{"compound": "ordered In1.5Ga1.5BAs4", "space_group": "Pm", "system": "Zn(In) (site 1 of 3), 1 out of 6", "method": "AM05", "remark": "doubtful: it includes the strain energy of another functional's geometry", "substitution energy E_sub [eV]": 0.0}
{"compound": "ZnGa8Al2", "space_group": "Cmmm", "system": "Pb(Al), 1 out of 6", "method": "MACE-MPA-0 (machine-learned potential)", "remark": "doubtful: the cells may differ in a second way, such as a distortion that only some of them made, so their differences needn't come from the stated change", "substitution energy E_sub [eV]": 0.1}
{"compound": "Pb5SnS2Te4", "space_group": "Pm", "system": "Bi(Pb) (site 3 of 5), 1 out of 10", "method": "PET-MAD-S 1.6 (machine-learned potential)", "substitution energy E_sub [eV]": 1.0}
{"compound": "ScInN2", "space_group": "Pm", "system": "Ga substituting for In (site 1 of 3), 1 in 6", "method": "r2SCAN", "substitution energy E_sub [eV]": -0.2}